DFT (LDA) run on wurtzite AlN (P63mc), +1.6% biaxial strain in the (10-10) plane, other dimensions held finished: static k value = 8.7; vs observed: unstrained AlN (wurtzite, P63mc): static permittivity = 9.14 (average)